MnHfN2 (space group P3m1) was studied in r2SCAN+U, where its cell volume per atom equals 12.5 Å³ per atom.

BaGd2O4 (space group Pnma) was studied in a test of r2SCAN's magnetic order (no splitting calculated) (remark: not an altermagnet), where its HSE06 mean altermagnetic band splitting equals 0.000 eV.

Ag2Nb2S5 (space group P-3m1) was studied in r2SCAN+rVV10, where its D_calc equals 5.45 g/cc, its energy relative to the most stable decomposition products equals 105 meV/atom, its cohesive energy of the solid equals 4.69 eV per atom and its DOS at EF equals 0.59 per eV per atom.

Within r²SCAN, Cu15O12(AsO4)2 (space group P-1) is found to have a FM stabilisation energy against the most favourable competing order of -43 meV per magnetic atom.